Calculated properties

Formula; Space group; Case; Theory; Remark; Result; experiment
NbCl2BrI; Immm; substitutional F on the Cl site, 1/12 substitution; evGW0@r2SCAN; -; "computed widest gap near the Fermi level 2.468 eV; computed gap between filled and empty levels 2.468 eV"; -
TiCoPtAl; I-4m2; substitutional Nb on the Ti site, 1/8 substitution; DFT (PBEsol); -; "lattice constant a 3.908 Å; lattice constant c 7.064 Å; mean distance from the doped site to its 12 nearest neighbours 2.696 Å; change in volume per atom 0.737 %"; -
tantalum monoboride (TaB); P21/m; -; DFT (r2SCAN); -; "lattice constant a 3.281 Å; lattice constant b 3.157 Å; lattice constant c 4.646 Å; density 14.14 g/cm³; mean distance to the nearest neighbour 2.143 Å; mean distance from Ta to its 7 nearest neighbours 2.427 Å"; TaB (orthorhombic, Cmcm): density 14.29 g/cm³ (theoretical density)
SnPt3SSe7; P3m1; neutral Se vacancy (site 4 of 7), simulation box of 36 atoms; r2SCAN+D3(BJ); -; density of states within about 0.4 eV of the Fermi level 0.193 states/eV per atom; -
Cs2InBr5; P4/mmm; -; hybrid DFT (HSE06); -; "elastic constant C44 2.63 GPa; Poisson's ratio (Hill average) 0.298; longitudinal speed of sound in a polycrystal 1.970 km/s; transverse speed of sound in a polycrystal 1.056 km/s; elastic Debye temperature 100.4 K"; -
CoCr2Te4; -; (001) film, about 12 Å thick (on the ordered crystal's own axes); hybrid DFT (HSE06); -; net magnetic moment 1.0 μB per atom; -
(1 0 0)-oriented Y5SiSe5 surface; C2/m; 6.1 Å thick layer; SevenNet-l3i5 (machine-learned potential); -; surface energy 1.0 J/m²; -
HfCuSi2; P4/nmm; (100) surface, 3.7 Å film; hybrid DFT (HSE06); doubtful: it includes the strain energy of another functional's geometry; surface energy 1.7 J/m²; -
ZrTiNbN3; I4mm; neutral Nb-on-Zr antisite, 30-atom cell; DFT (r2SCAN); -; density of states within about 0.4 eV of the Fermi level 0.394 states/eV per atom; -
SnMoSe4; Cm; neutral Se vacancy (next to 2 Mo and 1 Sn), simulation box of 36 atoms; r2SCAN+rVV10; -; density of states within about 0.4 eV of the Fermi level 0.391 states/eV per atom; -
(1 0 0)-oriented InBi3Te4 surface; I4/mmm; 16.0 Å thick layer; HSE03; -; work function 3.9 eV; -
InPd4BiSb2; Imm2; -; PBEsol+DMFT; -; "largest lasting moment of a d shell in the paramagnet 0.024 μB; largest instantaneous moment of a d shell 0.712 μB; mass enhancement of the quasiparticles 1.014"; -
Y8CoIn3; P63mc; neutral Y self-interstitial, relative to the pure elements, supercell of 24 atoms; SCAN; doubtful: it includes the strain energy of another functional's geometry; formation energy 3.4 eV; -
(1 1 0)-oriented TiRuFeGe surface; F-43m; 8.3 Å thick layer; DFT-LDA; doubtful: it includes the strain energy of another functional's geometry; surface energy 2.6 J/m²; -
ZrPtSi2; Cmcm; -; MACE-MPA-0 (machine-learned potential); -; bulk modulus 156 GPa; -
Fe2CoGe; F-43m; (110) surface, 4.0 Å film; hybrid DFT (HSE06); doubtful; "density of states within about 0.2 eV of the Fermi level 0.194 states/eV per atom; spin polarisation near the Fermi level -5.54 %"; -
Ca8Y15PbO32; R-3m; -; HLE16; -; largest spin moment on one atom 0.239 μB; -
Mo10B4AsP; I422; -; DFT (r2SCAN); -; bulk modulus 281 GPa; -
CoPtNi4; Cmmm; -; DFT (PBEsol); -; volume 11 Å³ per atom; -
Mg2YCu2Ge2; R-3m; -; DFT (PBEsol); -; formation energy -0.4 eV per atom; -
(0 0 1)-oriented YGe surface; I41/amd; 5.3 Å thick layer; DFT (PBEsol); -; work function 2.7 eV; -
Sc2CF2; P-3m1; 2D slab, 2L; PET-MAD-S 1.6+D3(BJ) (machine-learned potential); -; cleavage energy 0.6 J/m²; -
AuAg12Sn6; R-3; neutral Ag self-interstitial, relative to the pure elements, supercell of 38 atoms; hybrid DFT (HSE06); doubtful: it includes the strain energy of another functional's geometry; formation energy 0.0 eV; -
La4GeP2; Cmcm; (010) surface, 13.7 Å film; DFT (r2SCAN); -; density of states within about 0.2 eV of the Fermi level 0.637 states/eV per atom; -
CuAgAu2In2Al2Te8; C2; -; r2SCAN+D3(BJ); -; formation energy -0.3 eV per atom; -
ZrS2I2; -; 2D slab; DFT (r2SCAN); -; ionization potential 6.4 eV; -
Ag5ZnP; P4/mmm; -; HSE12s; -; density of states within about 0.4 eV of the Fermi level 0.233 states/eV per atom; -
La6SnO12; R-3; neutral O vacancy (next to 1 Sn), 38-atom cell; DFT (r2SCAN); -; largest shift of a host atom 0.251 Å; -
MgPt2Ga; I4/mmm; -; HSEsol; -; density of states within about 0.4 eV of the Fermi level 0.188 states/eV per atom; -
Y3RhO7; C2221; -; DFT (PBEsol); -; "density of states within about 0.4 eV of the Fermi level 0.385 states/eV per atom; largest spin moment on one atom 1.052 μB"; -
(1 1 0)-oriented MoRu3Al2 surface; P4/mmm; 8.4 Å thick layer; DFT-LDA; doubtful: it includes the strain energy of another functional's geometry; surface energy 2.9 J/m²; -
Y2RuNi3Ga4; P-4m2; neutral Ga vacancy (site 1 of 3), simulation box of 30 atoms; optB88-vdW; -; density of states within about 0.4 eV of the Fermi level 0.617 states/eV per atom; -